{"compound": "β-Si3N4(0001) with 6.0 NH2 and 6.0 NH per nm²", "system": "loss peak (mostly the symmetric C-H stretch of CH3 bonded to N) in the infrared difference spectrum (after less before, reacting groups only, field normal to the surface, 20 cm-1 line width) of the step N-Hf(NH2)(NEtMe)2* + NH3 → N-Hf(NH2)2(NEtMe)* + HNEtMe (earlier: Hf(NEtMe)4 binds at N-H and loses NEtMe as HNEtMe, then NH3 replaces the grafted group's NEtMe with NH2, releasing HNEtMe), 1.5 nm² cell", "method": "r²SCAN+rVV10", "remark": "not checked against measurements; the product may have lower forms", "IR intensity loss per cell (equivalent single line of the same peak height) [km/mol]": 100}